Computed values

compound  space group  case  method  remark  result  measured
HfTiO4  Pc  neutral H interstitial, 24-atom cell  HSE06  -  calculated maximum bandgap in the neighbourhood of the Fermi energy 3.111 eV; calculated highest occupied to lowest unoccupied eigenvalue gap 1.477 eV; total spin moment ms of the cell 1 Bohr magnetons; max. atomic spin moment ms 0.619 Bohr magnetons  HfTiO4 (orthorhombic, Pbcn): optical gap = 3.42 eV (film, annealed, indirect allowed transition, XPS Hf:Ti 0.38:0.62, optical absorption)
BaPbTiSnO6  F-43m, No. 216  -  PBE  doubtful: the cell and its end members may not have kept one structure  ΔH_mix relative to Ba2TiSnO6 (Fm-3m) and Pb2TiSnO6 (Fm-3m) -0.208 meV/atom  -
Zr2SiGe  Pmn21  (100) surface, 11.5 Å film  PBE  -  calculated bandgap 0.0 eV  -
Hg2MgS2Se  I-4m2, No. 119  -  HSE03  -  calculated bandgap 1.0 eV  -
Zr2PdNiSn2  R3m  neutral H interstitial, 24-atom cell  PBE  -  calculated maximum bandgap in the neighbourhood of the Fermi energy 0.311 eV; calculated highest occupied to lowest unoccupied eigenvalue gap 0.000 eV  -
L11 NiCu(11-20) slab  -  thickness t = 7.5 Å  PBE  -  ⟨dNN⟩ 2.432 angstrom; film thickness (nucleus to nucleus) 6.247 angstrom; minimum nearest-neighbour distance 2.369 angstrom  -
L12 PtAu3  Pm-3m, No. 221  -  PBE  doubtful  near-Fermi-level density of states (DOS, window half-width ≈ 0.4 eV) 0.460 states/eV per atom  -
Y3In3AlGaN8  Cm, No. 8  -  LDA  doubtful  hole effective mass (harmonic mean over directions) 0.888 m_0  -
CaC2-type barium peroxide(110) slab  -  thickness t = 13.3 Å  r2SCAN  -  calculated bandgap 2.8 eV  -
PtInSn  Pmmn, No. 59  -  PBEsol  -  lowest zone-centre optic mode frequency (negative when imaginary) 43.93 1/cm  -
Bi2O3 (bismuth oxide)  R-3c, No. 167  (0001) face, thickness t = 6.9 Å  PBEsol  -  surface energy 0.5 J/m²  -
HfWTi2O8  Cmm2  Bi substituting for Ti (site 2 of 2), 1 in 4  HSE03  -  total spin moment ms of the cell 3 Bohr magnetons; max. atomic spin moment ms 0.562 Bohr magnetons  -
Sr2HfGeO6  Fm-3m, No. 225  -  PBEsol  doubtful  hole effective mass (harmonic mean over directions) 1.126 m_0  -
Ge3Si3N8  R-3m, No. 166  -  PBEsol  -  calculated maximum bandgap in the neighbourhood of the Fermi energy 1.558 eV; calculated highest occupied to lowest unoccupied eigenvalue gap 1.558 eV  -
beta-indium monoselenide  -  Zn substitutional on In, sublattice concentration 1/16  PBE0  doubtful  total spin moment ms of the cell 0.500 Bohr magnetons; max. atomic spin moment ms 0.045 Bohr magnetons  -
Na3BiO4(100) slab  I-42m, No. 121  thickness t = 10.5 Å  LDA  doubtful: it includes the strain energy of another functional's geometry  surface energy 0.9 J/m²  -